Calculated properties

r²SCAN gives the (311) surface of L12 AuCu3 (space group Pm-3m) (5.6 Å film) a mean distance to the nearest neighbour of 2.522 Å, a distance between the film's outermost nuclei of 4.376 Å and a shortest distance between two atoms of 2.469 Å.
WC predicts that a gold atom occupying a magnesium lattice site (Au(Mg)) (site 1 of 3) in Mg2ZnO3 (space group Cmmm) (site fraction 1/16) has a net spin moment of the cell of 1 μB and a largest spin moment on one atom of 0.477 μB.
HSE06 predicts that a sodium atom occupying a germanium lattice site (Na(Ge)) in GeBi2Te4 (space group R-3m) (site fraction 1/4) (remark: doubtful: it includes the strain energy of another functional's geometry) has a substitution energy of -1.09 eV.
BEEF-vdW gives Pt7Ni4 (space group P-1) (remark: doubtful: it includes the strain energy of another functional's geometry) an energy of formation of -0.01 eV/atom.
r²SCAN gives a neutral titanium vacancy defect (Va(Ti)) (16-fold site) in Ti4V9 (space group R-3m) (52-atom host supercell) a mean outward shift of the defect site's first shell of neighbours of 0.097 Å and a largest shift of a host atom of 0.270 Å.
r2SCAN+rVV10 gives an antimony atom occupying a selenium lattice site (Sb(Se)) (site 4 of 4) in TiSnPt2Se8 (space group P-1) (site fraction 1/16) a substitution energy of 1.54 eV.
AM05 predicts that RhPS (space group P213) has an onset of strong absorption (10 per μm) of 1.834 eV, a reflectance at 589 nm of 53.50 %, a refractive index at 589 nm of 5.767, an extinction coefficient at 589 nm of 1.954, a refractive index at 193 nm of 1.712 and an extinction coefficient at 193 nm of 2.099.
r²SCAN predicts that a (0 1 0)-oriented surface of CoNiB (space group Fdd2) (slab thickness = 9.2 Å) has a density of states within about 0.2 eV of the Fermi level of 0.877 states/eV per atom.
PET-OMat-S (machine-learned potential) predicts that Sc4HfPd5 (space group P4/mmm) has a bulk modulus of 111 GPa.
r²SCAN gives a zirconium atom occupying a calcium lattice site (Zr(Ca)) in rhombohedral CaC6 (site fraction 1/8) a lattice constant a of 4.327 Å, a lattice constant c of 13.23 Å, a mean distance from the doped site to its 12 nearest neighbours of 2.552 Å and a change in volume per atom of -1.298 %.
PBEsol gives a gallium atom occupying an aluminum lattice site (Ga(Al)) in Ta2Co2Al (space group P4/mbm) (site fraction 1/6) a density of states within about 0.4 eV of the Fermi level of 0.601 states/eV per atom.
B1WC predicts that Al4CO4 (space group Cmc21) has a calculated widest gap near the Fermi level of 5.090 eV and a calculated gap between filled and empty levels of 5.090 eV.
MACE-MPA-0 (machine-learned potential) gives Yb2Ni4AsP3 (space group Amm2) a bulk modulus of 117 GPa.
HSE06 gives a (10-10)-oriented surface of Hf4CN3 (space group P-3m1) (slab thickness = 5.5 Å) (remark: doubtful: it includes the strain energy of another functional's geometry) a surface energy of 2.41 J/m2.
r²SCAN predicts that Cs2RbAlCl6 (space group Fm-3m) has a lattice constant a of 10.84 Å.
r2SCAN+D3(BJ)-ATM gives ScIn2AlN4 (space group R3m) a mean electron mass of 0.44 m_e.
optB86b-vdW predicts that neutral interstitial tungsten (W(i)) in ordered WS1.5Se0.5 (space group Pc) (48-atom host supercell) has a calculated widest gap near the Fermi level of 0.427 eV and a calculated gap between filled and empty levels of 0.317 eV.
PBEsol gives Ba3MnN3 (space group P63/m) a volume of 21.7 Å³/atom.
HSE03 predicts that the (001) surface of W4AlSe8 (space group F-43m) (15.2 Å film) has a density of states within about 0.2 eV of the Fermi level of 0.365 states/eV per atom.
GAM predicts that Li2TiN2 (space group P-3m1) has a calculated smallest direct gap of 1.386 eV.
r²SCAN gives a phosphorus atom occupying a selenium lattice site (P(Se)) (site 1 of 2) in Pd3Se4 (space group R-3m) (site fraction 1/16) a density of states within about 0.4 eV of the Fermi level of 0.407 states/eV per atom.
PBEsol predicts that a (10-11)-oriented surface of ScPt3Ga3 (space group R-3) (slab thickness = 11.0 Å) has a work function of 4.50 eV.
HISS predicts that a 2D slab of SnAt2 has a calculated widest gap near the Fermi level of 2.263 eV and a calculated gap between filled and empty levels of 2.263 eV.
HSE06 predicts that a neutral Se vacancy (next to 1 Ta and 2 Zr) in a sheet of HfZrTa2Se8 (36-atom cell) has a density of states within about 0.4 eV of the Fermi level of 0.177 states/eV per atom.